Calculated properties

Within HSE06, a Si_In center (13-fold site) in In8GaSn6 (R-3) (1-in-16 replacement) is found to have a substitutional energy of 0.92 eV. the TaCrAlC(11-20) surface (P-6m2) (7.4 Å slab) was studied in r²SCAN, where its mean nearest-neighbor separation equals 2.192 angstrom, its film thickness (nucleus to nucleus) equals 6.023 angstrom and its min. internuclear distance equals 1.946 angstrom. A Te_S center (site 1 of 2) in Cu2CdSiS3Se (Cm) (1-in-12 replacement) was studied in HSE06, where its calculated max. energy gap near E_F equals 1.777 eV and its calculated energy gap between occupied and unoccupied states equals 1.777 eV. Within r²SCAN, the YRhAu2(100) surface (I4/mmm) (6.0 Å slab) is found to have an electron work function of 4.23 eV. Within HSE06, WCrFeAl (F-43m) is found to have a calculated energy gap of 0.00 eV. I substituting for Te in Na3TeF (Pm-3m) (1 in 8) was studied in PBEsol (remark: doubtful), where its optical reflectance for 589 nm light equals 14.13 %, its real refractive index (589 nm) equals 2.155, its 589 nm extinction coefficient equals 0.290, its real refractive index (193 nm) equals 1.438 and its 193 nm extinction coefficient equals 1.974. Within PET-OMat-S (machine-learned potential), the Ni3Ge(001) surface (Pmmn) (8.6 Å slab) is found to have a surface energy γ of 1.48 J m-2. The (001) surface of Mg2YNi (Cmcm) (12.3 Å film) was studied in SevenNet-l3i5 (machine-learned potential), where its surface energy γ equals 0.80 J m-2. Li5HF4 (R-3m) was studied in DD-r2SCANH, where its calculated max. energy gap near E_F equals 9.033 eV and its calculated energy gap between occupied and unoccupied states equals 9.033 eV. Within r2SCAN+rVV10, a neutral Vac_Al center (12-fold site) in CoAl6Si2 (P31m) (27-site supercell) is found to have a density of states within about 0.4 eV of the Fermi energy of 0.311 states/eV per atom. Within r2SCAN+D3(BJ), ordered TiIrSi0.25Ge0.75 (Pm) (remark: doubtful: it includes the strain energy of another functional's geometry) is found to have a ΔE_mix vs. Pnma TiIrSi and Pnma TiIrGe of -2.061 meV atom⁻¹. A neutral Vac_As center in CdIn2SiAs4 (I-42m) (relative to the pure elements, supercell of 32 atoms) was studied in r2SCAN+SOC (remark: doubtful: it includes the strain energy of another functional's geometry), where its formation enthalpy equals 2.89 eV.